Calculated properties

At the GGA-PBEsol level, a neutral La-on-Mn antisite (site 1 of 3) in La2CuMn3Ge4 (P-4m2) (30-atom cell, from the pure elements) shows a formation energy of 1.89 eV.
At the HSE06+D3(BJ) level, the Cu_i^0 defect in HgINO3 (Pnma, orthorhombic) (48-atom supercell, referenced to the pure elements) (remark: doubtful: it includes the strain energy of another functional's geometry) shows a formation energy of 1.41 eV.
At the r²SCAN level, a neutral Li vacancy (site 1 of 2) in Li2AgInCl6 (R3) (30-atom cell, from the pure elements) shows a formation energy of 4.33 eV.
According to GGA-PBEsol, a neutral Mg vacancy (next to 3 Ni and 5 Rh) in Mg4Rh3Ni (R-3m) (32-atom cell, from the pure elements) has a formation energy of 3.32 eV.
According to PET-OMAD-S+D3(BJ) (machine-learned potential), the H_i^0 defect in ordered Ga0.125Al0.875P0.875As0.125 (Cm, monoclinic) (32-atom supercell, referenced to the pure elements) has a formation energy of 0.97 eV.
According to HSE, the O_i^0 defect in ordered Sc0.6In0.2Ga0.2N (R3m, rhombohedral) (40-atom supercell, referenced to the pure elements) (remark: doubtful: it includes the strain energy of another functional's geometry) has a formation energy of 0.99 eV.
According to HSE, a neutral Sc interstitial in ScHfSb (P4/nmm) (24-atom cell, from the pure elements) (remark: doubtful: it includes the strain energy of another functional's geometry) has a formation energy of 3.30 eV.
According to MACE-MPA-0 (machine-learned potential), the Va_C^0 defect (next to 5 Ti and 1 V) in C3N3Ti5V (Pm, monoclinic) (24-atom supercell, referenced to the pure elements) has a formation energy of 0.95 eV.